Simulation summary

## MnH4P2O5 in Cc
r2SCAN+U+rVV10 results
ρ_calc: 2.56 g/cm3
ΔE vs. competing phases: 26 meV atom⁻¹